Simulation summary

* α-AlF3(01-12), five-coordinated site, reaction Al* + 3 F* + 2 SiI4(g) → Al vacancy + AlFI2(g) + 2 SiFI3(g) at a top Al atom (originally bonded to 5 F), 1.92 nm² supercell: HSE06-D3(BJ)//r2SCAN+rVV10 (remark: r2SCAN+rVV10 missed its lab check on which materials etch) total reaction energy per atom removed 4.89 eV
* amorphous Al2O3 film surface carrying 7.2 fluorine atoms per nm², reaction Al* + 3 F* + PMe3(g) → Al vacancy + AlF3(PMe3)(g) at a top Al atom (originally bonded to 2 O and 2 F), 1.11 nm² supercell: RPBE//r2SCAN+rVV10 (remark: not checked against measurements; one patch of a glass that a learned potential made; the surface is metastable, as it has a lower form) total reaction energy per atom removed 0.44 eV